First-principles data

| crystal | space group | case | method | substitutional energy [eV] |
|---|---|---|---|---|
| SrRuIr2Ga4 | R-3m | Ba substituting for Sr, 1 in 4 | HSE | 0.35 |